DFT (PBEsol) predicts that tetragonal BaAu2GaSi in P4/nmm has a bulk modulus of 86 GPa.
PET-OMat-S (machine-learned potential) predicts that tetragonal Nb3Ir4Zn in P4/mmm has a bulk modulus of 226 GPa.
PET-MAD-S 1.6 (machine-learned potential) gives rhombohedral MgTi2C in R-3m a bulk modulus of 99 GPa.
DFT (PBEsol) predicts that cubic Ca6HfO8 in Fm-3m has a bulk modulus of 108 GPa.
DFT (PBEsol) predicts that orthorhombic HgZn3Te4 in Pmm2 has a bulk modulus of 48 GPa.
r2SCAN meta-GGA predicts that Mg3CdHgSeTe4 in P1 has a bulk modulus of 41 GPa.
MACE-MPA-0 (machine-learned potential) predicts that cubic Gd4RhIn in F-43m has a bulk modulus of 59 GPa.
DFT (PBEsol) gives cubic Rb2AgRhCl6 in Fm-3m a bulk modulus of 40 GPa.
DFT (PBEsol) gives orthorhombic Ba3Sr2Pd in Immm a bulk modulus of 13 GPa.
PET-MAD-S 1.6 (machine-learned potential) gives hexagonal Li6AgPdGa4Al6 in P-62m a bulk modulus of 63 GPa.
DFT (PBEsol) predicts that orthorhombic SnSi7C8 in Pmm2 has a bulk modulus of 208 GPa.
MACE-MPA-0+D3(BJ) (machine-learned potential) gives tetragonal InAsO4 in I41/amd a bulk modulus of 134 GPa.
r2SCAN meta-GGA predicts that monoclinic Pt4Au in C2/m has a bulk modulus of 243 GPa.
MACE-MPA-0 (machine-learned potential) gives Ca2Pb3As3O12Cl in P63/m a bulk modulus of 58 GPa.
PET-MAD-S 1.6 (machine-learned potential) gives hexagonal YTaN2 in P63/mmc a bulk modulus of 232 GPa.
PET-MAD-S 1.6 (machine-learned potential) gives Nb2VWC3 in R3m a bulk modulus of 235 GPa.
rigid-ion Morse (force field) predicts that Ba3ZnNi2O6 in C2 has a bulk modulus of 75 GPa.
DFT (PBEsol) gives hexagonal Mg3IrGa3Ge2 in P-62m a bulk modulus of 81 GPa.
DFT (PBEsol) gives orthorhombic SrPd2As2P2 in Immm a bulk modulus of 90 GPa.
PET-OMAD-S (machine-learned potential) gives hexagonal Ca2Zn2SiGe in P-6m2 a bulk modulus of 54 GPa.
MACE-MPA-0 (machine-learned potential) gives TaMnNi3Rh3 in Amm2 a bulk modulus of 218 GPa.
SevenNet-0 (machine-learned potential) gives monoclinic Pt2Ni3Si2 in C2/m a bulk modulus of 197 GPa.
DFT (PBEsol) predicts that tetragonal BaAu2Ga2 in I4/mmm has a bulk modulus of 71 GPa.
DFT (PBEsol) predicts that Hf5Zn in Cmmm has a bulk modulus of 109 GPa.